Calculated properties

With HISS, we obtain for oxygen interstitial close to the amorphous Al2O3/amorphous InGaZn4O7 interface (0.3 Å into the amorphous Al2O3 from interface 2, bonded to 1 Al + 1 O at charge 0, bonded to 2 Al + 1 Ga at charge -2) (remark: one site in one model; shallow levels aren't counted) an equilibrium trap charge state with E_F at E_v of a-InGaZn4O7 of 0.00 e and a stable charge state at the CBM of amorphous InGaZn4O7 of -2 e.